DFT results

| Formula | Space group | Method | Remark | Result |
|---|---|---|---|---|
| rhombohedral PbCs2S2O8 | R-3m | PBEsol | - | elastic stiffness coefficient c33 34.12 GPa; elastic stiffness coefficient c44 18.97 GPa; highest zone-center phonon frequency of the computed cell 1134 1/cm; polycrystalline Poisson's ratio ν (Hill average) 0.336; polycrystalline longitudinal sound velocity 2.940 km/s; transverse elastic wave velocity in the polycrystal 1.460 km/s |
| hexagonal In3PdIrTi3 | P-6 | PBEsol | - | elastic stiffness coefficient c33 200.5 GPa; elastic stiffness coefficient c44 70.31 GPa; polycrystalline Poisson's ratio ν (Hill average) 0.296; polycrystalline longitudinal sound velocity 4.834 km/s; transverse elastic wave velocity in the polycrystal 2.602 km/s; elastic-constant Debye temperature T_D 333.0 K |
| rhombohedral AgAuF6 | R-3 | PBEsol | - | elastic stiffness coefficient c33 31.22 GPa; elastic stiffness coefficient c44 10.04 GPa; polycrystalline Poisson's ratio ν (Hill average) 0.279; polycrystalline longitudinal sound velocity 2.187 km/s; transverse elastic wave velocity in the polycrystal 1.211 km/s; elastic-constant Debye temperature T_D 156.7 K |
| rhombohedral In2ScNaCl6 | R3 | PBEsol | - | elastic stiffness coefficient c33 16.24 GPa; elastic stiffness coefficient c44 8.88 GPa; polycrystalline Poisson's ratio ν (Hill average) 0.351; polycrystalline longitudinal sound velocity 2.860 km/s; transverse elastic wave velocity in the polycrystal 1.370 km/s; elastic-constant Debye temperature T_D 153.4 K |
| trigonal Mo2Nb2SSe7 | P3m1 | rVV10 | - | elastic stiffness coefficient c33 58.45 GPa; elastic stiffness coefficient c44 9.43 GPa; polycrystalline Poisson's ratio ν (Hill average) 0.279 |
| tetragonal MoLu2O6 | I-42m | PBEsol | - | elastic stiffness coefficient c33 229.5 GPa; elastic stiffness coefficient c44 38.60 GPa; polycrystalline Poisson's ratio ν (Hill average) 0.353; polycrystalline longitudinal sound velocity 5.199 km/s; transverse elastic wave velocity in the polycrystal 2.477 km/s; elastic-constant Debye temperature T_D 349.8 K |
| tetragonal PdLaP | I41md | HSE06 | - | elastic stiffness coefficient c33 201.9 GPa; elastic stiffness coefficient c44 36.74 GPa; polycrystalline Poisson's ratio ν (Hill average) 0.322; polycrystalline longitudinal sound velocity 4.848 km/s; transverse elastic wave velocity in the polycrystal 2.487 km/s; elastic-constant Debye temperature T_D 300.0 K |
| tetragonal ZnCu2I4 | P-42m | PBEsol | - | elastic stiffness coefficient c33 37.98 GPa; elastic stiffness coefficient c44 20.25 GPa; polycrystalline Poisson's ratio ν (Hill average) 0.289; polycrystalline longitudinal sound velocity 2.875 km/s; transverse elastic wave velocity in the polycrystal 1.567 km/s; elastic-constant Debye temperature T_D 168.0 K |
| tetragonal Ga3ZnY | I4mm | PBEsol | - | elastic stiffness coefficient c33 152.9 GPa; elastic stiffness coefficient c44 2.06 GPa; intraband plasma frequency ω_p (isotropic average) 4.064 eV; unscreened plasma energy in the basal plane 4.615 eV; ω_p ∥ c 2.635 eV; ρ_0λ averaged over transport directions 25.40 10⁻¹⁶ Ω m² |
| tetragonal Al2ZnCuY | I4mm | HSE06 | - | elastic stiffness coefficient c33 132.2 GPa; elastic stiffness coefficient c44 56.16 GPa; polycrystalline Poisson's ratio ν (Hill average) 0.257; polycrystalline longitudinal sound velocity 5.597 km/s; transverse elastic wave velocity in the polycrystal 3.200 km/s; elastic-constant Debye temperature T_D 404.5 K |
| tetragonal AlInSrSe4 | P4/nbm | PBEsol | - | elastic stiffness coefficient c33 85.81 GPa; elastic stiffness coefficient c44 14.28 GPa; highest zone-center phonon frequency of the computed cell 374.1 1/cm; polycrystalline Poisson's ratio ν (Hill average) 0.265; polycrystalline longitudinal sound velocity 3.429 km/s; transverse elastic wave velocity in the polycrystal 1.938 km/s |
| tetragonal AgCa2 | I4/mcm | PBEsol | - | elastic stiffness coefficient c33 43.85 GPa; elastic stiffness coefficient c44 12.60 GPa; intraband plasma frequency ω_p (isotropic average) 4.235 eV; unscreened plasma energy in the basal plane 4.268 eV; ω_p ∥ c 4.168 eV; ρ_0λ averaged over transport directions 14.82 10⁻¹⁶ Ω m² |
| SrLaAg2Si2 | P-3m1 | PBEsol | - | elastic stiffness coefficient c33 70.37 GPa; elastic stiffness coefficient c44 36.36 GPa; intraband plasma frequency ω_p (isotropic average) 3.109 eV; unscreened plasma energy in the basal plane 3.721 eV; ω_p ∥ c 1.143 eV; ρ_0λ averaged over transport directions 25.43 10⁻¹⁶ Ω m² |
| MoPt4 | I4/m | PBEsol | - | elastic stiffness coefficient c33 433.3 GPa; elastic stiffness coefficient c44 162.2 GPa; intraband plasma frequency ω_p (isotropic average) 4.044 eV; unscreened plasma energy in the basal plane 4.042 eV; ω_p ∥ c 4.049 eV; ρ_0λ averaged over transport directions 11.90 10⁻¹⁶ Ω m² |
| tetragonal InAgCl4 | I-4 | PBEsol | - | elastic stiffness coefficient c33 9.32 GPa; elastic stiffness coefficient c44 3.92 GPa; polycrystalline Poisson's ratio ν (Hill average) 0.279; polycrystalline longitudinal sound velocity 1.449 km/s; transverse elastic wave velocity in the polycrystal 0.802 km/s; elastic-constant Debye temperature T_D 85.23 K |
| tetragonal Al4La | I4/mmm | PBEsol | - | elastic stiffness coefficient c33 124.2 GPa; elastic stiffness coefficient c44 29.27 GPa; polycrystalline Poisson's ratio ν (Hill average) 0.323; polycrystalline longitudinal sound velocity 5.388 km/s; transverse elastic wave velocity in the polycrystal 2.758 km/s; elastic-constant Debye temperature T_D 334.7 K |
| trigonal W2InScO8 | P-3m1 | PBEsol | - | elastic stiffness coefficient c33 40.33 GPa; elastic stiffness coefficient c44 12.71 GPa; polycrystalline Poisson's ratio ν (Hill average) 0.303; polycrystalline longitudinal sound velocity 3.512 km/s; transverse elastic wave velocity in the polycrystal 1.869 km/s; elastic-constant Debye temperature T_D 238.1 K |
| hexagonal Al2AgRuTi2 | P-6m2 | PBEsol | - | elastic stiffness coefficient c33 207.6 GPa; elastic stiffness coefficient c44 28.66 GPa; intraband plasma frequency ω_p (isotropic average) 3.659 eV; unscreened plasma energy in the basal plane 3.418 eV; ω_p ∥ c 4.099 eV; ρ_0λ averaged over transport directions 13.91 10⁻¹⁶ Ω m² |
| trigonal BiPbCsI6 | P312 | LDA | doubtful: it relaxed to a cell whose proportions differ from the given one's by over 8% | elastic stiffness coefficient c33 16.12 GPa; elastic stiffness coefficient c44 3.66 GPa; polycrystalline Poisson's ratio ν (Hill average) 0.410; polycrystalline longitudinal sound velocity 1.851 km/s; transverse elastic wave velocity in the polycrystal 0.723 km/s; elastic-constant Debye temperature T_D 67.50 K |
| hexagonal AlIrTa | P-62m | PBEsol | - | elastic stiffness coefficient c33 378.2 GPa; elastic stiffness coefficient c44 109.0 GPa; polycrystalline Poisson's ratio ν (Hill average) 0.304; polycrystalline longitudinal sound velocity 5.106 km/s; transverse elastic wave velocity in the polycrystal 2.708 km/s; elastic-constant Debye temperature T_D 362.5 K |
| tetragonal ordered IrIn0.5Ga0.5 | P4/mmm | LDA | - | elastic stiffness coefficient c33 298.8 GPa; elastic stiffness coefficient c44 81.78 GPa; polycrystalline Poisson's ratio ν (Hill average) 0.339; polycrystalline longitudinal sound velocity 4.602 km/s; transverse elastic wave velocity in the polycrystal 2.274 km/s; elastic-constant Debye temperature T_D 308.4 K |
| SnCd4Se5 | I-4 | PBEsol | - | elastic stiffness coefficient c33 57.43 GPa; elastic stiffness coefficient c44 2.78 GPa; polycrystalline Poisson's ratio ν (Hill average) 0.458; polycrystalline longitudinal sound velocity 3.140 km/s; transverse elastic wave velocity in the polycrystal 0.878 km/s; elastic-constant Debye temperature T_D 96.19 K |
| tetragonal Zn2NbTi3 | P4/mmm | PBEsol | - | elastic stiffness coefficient c33 147.1 GPa; elastic stiffness coefficient c44 66.92 GPa; intraband plasma frequency ω_p (isotropic average) 4.224 eV; unscreened plasma energy in the basal plane 4.779 eV; ω_p ∥ c 2.802 eV; ρ_0λ averaged over transport directions 9.495 10⁻¹⁶ Ω m² |
| trigonal RuInKH6 | P312 | HSE06 | - | elastic stiffness coefficient c33 48.86 GPa; elastic stiffness coefficient c44 7.26 GPa; polycrystalline Poisson's ratio ν (Hill average) 0.321 |
| Ag4SnSb | P4mm | r²SCAN | - | elastic stiffness coefficient c33 131.7 GPa; elastic stiffness coefficient c44 8.48 GPa; intraband plasma frequency ω_p (isotropic average) 5.961 eV; unscreened plasma energy in the basal plane 6.423 eV; ω_p ∥ c 4.908 eV; ρ_0λ averaged over transport directions 14.05 10⁻¹⁶ Ω m² |
| tetragonal CdAu2GeTe4 | I-42m | PBEsol | - | elastic stiffness coefficient c33 61.03 GPa; elastic stiffness coefficient c44 21.80 GPa; polycrystalline Poisson's ratio ν (Hill average) 0.371; polycrystalline longitudinal sound velocity 3.140 km/s; transverse elastic wave velocity in the polycrystal 1.422 km/s; elastic-constant Debye temperature T_D 152.1 K |
| rhombohedral RhNaTe2 | R-3m | PBEsol | - | elastic stiffness coefficient c33 45.85 GPa; elastic stiffness coefficient c44 15.33 GPa; polycrystalline Poisson's ratio ν (Hill average) 0.293; polycrystalline longitudinal sound velocity 3.392 km/s; transverse elastic wave velocity in the polycrystal 1.837 km/s; elastic-constant Debye temperature T_D 208.9 K |
| rhombohedral Zn5Mg2S5Te2 | R3m | PBEsol | - | elastic stiffness coefficient c33 108.8 GPa; elastic stiffness coefficient c44 20.61 GPa; polycrystalline Poisson's ratio ν (Hill average) 0.322; polycrystalline longitudinal sound velocity 4.763 km/s; transverse elastic wave velocity in the polycrystal 2.441 km/s; elastic-constant Debye temperature T_D 288.0 K |
| tetragonal Al3Ni4W | I4/mmm | PBEsol | - | elastic stiffness coefficient c33 261.9 GPa; elastic stiffness coefficient c44 101.1 GPa; polycrystalline Poisson's ratio ν (Hill average) 0.357; polycrystalline longitudinal sound velocity 5.621 km/s; transverse elastic wave velocity in the polycrystal 2.648 km/s; elastic-constant Debye temperature T_D 384.7 K |
| Ba3STe2 | P-3m1 | PBEsol | - | elastic stiffness coefficient c33 53.49 GPa; elastic stiffness coefficient c44 29.30 GPa; polycrystalline Poisson's ratio ν (Hill average) 0.267; polycrystalline longitudinal sound velocity 3.519 km/s; transverse elastic wave velocity in the polycrystal 1.984 km/s; elastic-constant Debye temperature T_D 195.0 K |
| rhombohedral BiInRb2I6 | R-3 | PBEsol | - | elastic stiffness coefficient c33 13.35 GPa; elastic stiffness coefficient c44 6.81 GPa; polycrystalline Poisson's ratio ν (Hill average) 0.357; polycrystalline longitudinal sound velocity 2.017 km/s; transverse elastic wave velocity in the polycrystal 0.951 km/s; elastic-constant Debye temperature T_D 88.65 K |
| tetragonal AlCuBaSi2 | I-4m2 | PBEsol | - | elastic stiffness coefficient c33 129.7 GPa; elastic stiffness coefficient c44 26.81 GPa; polycrystalline Poisson's ratio ν (Hill average) 0.301; polycrystalline longitudinal sound velocity 5.091 km/s; transverse elastic wave velocity in the polycrystal 2.717 km/s; elastic-constant Debye temperature T_D 337.4 K |